Q: What does r2SCAN+rVV10 give for the etch step *NH + HF(g) → F (on 1 Ga) + *NH-H (HF splitting its H-F bond) on (101̄0) surface of GaN with one OH bonded to each outermost gallium atom and one H to each outermost nitrogen atom (lateral cell size: 0.99 nm²) (remark: charges from the smooth valence density)?
A: The Bader charge on the reacting Ga in the TS is 1.74 e, the Bader charge on the reacting N in the TS is -1.59 e, the Bader charge on the reacting F in the TS is -0.77 e and the Bader charge on the reacting H in the TS is 0.59 e.